Calculated properties

interstitial boron at the coincidence boundary between B20-type CoSi(001) and the Ti-terminated TiN(111) surface, area per solute 1.15 nm², supercell with 6:15 surface cells, rotation angle 0°, in-plane strains in TiN of 1.5% and -2.4% by DFT (r2SCAN) (remark: not checked against measurements; an idealized interface, with no sites tried inside the TiN; the host has moments that may be an artifact; the interface was relaxed in a higher electronic state) => segregation energy of the most favorable segregation site, with respect to an interstitial site in bulk CoSi (negative for binding) -2.90 eV
interstitial C at the coincidence interface of B20 CoSi(001) with O-terminated α-quartz SiO2(0001), preferred interstitial site, one solute in every 1.54 nm², 8:7 surface cells coincident, 0° twist, SiO₂ lattice strained by 2.9% and 1.8% by DFT (r2SCAN) (remark: not checked against measurements; an idealized interface, with no sites tried inside the SiO2; the partner has distorted; may not be fully relaxed; the host has moments that may be an artifact; the interface was relaxed in a higher electronic state) => energy change on segregation from an interstitial site in bulk CoSi (negative if energetically favourable) -4.07 eV
interstitial H at the coincidence interface of B20 CoSi(001) with Ru(0001), 1 solute per 0.96 nm², 5:15 surface unit cell match, twist angle 11.6°, Ru strain 2.5% and -1.4% by RPBE (remark: not checked against measurements; an idealized interface, with no sites tried inside the Ru; the interface was relaxed in a higher electronic state) => segregation energy of the most favorable segregation site, with respect to an interstitial site in bulk CoSi (negative for binding) -0.72 eV